DFT results

DFT-r2SCAN predicts that SrIrGe3 (I4mm) has a plasma frequency along the a axis of 3.7 eV and a ħω_p,c of 4.7 eV. DFT-r2SCAN predicts that Cu3Ga3SiSe8 (P-4) has a stiffness matrix element C11 of 84.2 GPa, a stiffness matrix element C12 of 39.7 GPa, a stiffness matrix element C13 of 48.0 GPa, a stiffness matrix element C33 of 83.6 GPa, a stiffness matrix element C44 of 43.0 GPa and a stiffness matrix element C66 of 37.6 GPa. r2SCAN and r2SCAN+rVV10 gives Tl3VSe4 (I-43m) an electronic part of the relative permittivity (ε_el) of 8.59, an ε_ion of 12.0, a RI of 2.93, a refractive index anisotropy (Δn) of 0.000, a sub-gap reflectivity R of 0.241 and an optical polarizability of 39.5 Å³ per formula unit. r2SCAN+U and HSE06 gives ZnFeSnF6 (C2) (remark: signs depend on the cell's orientation) an e34 of 0.61 C m⁻² and an e36 of -0.07 C m⁻². r2SCAN+rVV10 predicts that RbEuSiS4 (P212121) has a mean Rb on-site force constant of 25 N/m, a mean Eu on-site force constant of 109 N/m, a mean Si on-site force constant of 297 N/m and a mean S on-site force constant of 130 N/m. DFT-r2SCAN predicts that Li3AlSiO5 (Pna21) (at T = 300 K) has a size of cubic forces relative to harmonic forces in per cent for classical thermal motion of 16, a Γ_4ph as a percentage of Γ_total for heat-carrying phonons of 4 and an off-diagonal contribution to lattice thermal conductivity in percent of 5. r2SCAN+U predicts that monoclinic FeAsO4 has an rms displacement of O along the a axis at 298 K of 0.104 Å, an O rms displacement from equilibrium along b, ⟨u_b²⟩^(1/2), at 298 K of 0.095 Å and an rms thermal displacement of O atoms parallel to c at 298 K of 0.108 Å. r2SCAN+U gives CaV4O9 (P4/n) (at 300 K) a frequency at which the normalised accumulated lattice thermal conductivity reaches 50% of 66 cm-1 and a frequency at which the normalised accumulated lattice thermal conductivity reaches 90% of 251 cm-1.